First-principles data

rhombohedral Sr6Mg2Sb2Te5 [No. 166], neutral Te monovacancy (V_Te), Te-rich
functional: r2SCAN+rVV10
defect formation enthalpy ΔHf: 4.6 eV

tetragonal TiNiPt2 [No. 123], neutral Ni monovacancy (V_Ni), Ni-rich
functional: DFT (r2SCAN)
defect formation enthalpy ΔHf: 1.5 eV

zinc-blende ZnPo, neutral Zn monovacancy (V_Zn), Zn-rich
functional: r2SCAN+rVV10
defect formation enthalpy ΔHf: 1.4 eV

monoclinic Ca2Mn2N3 [No. 12], neutral N monovacancy (V_N), N-rich
functional: DFT (r2SCAN)
defect formation enthalpy ΔHf: 2.1 eV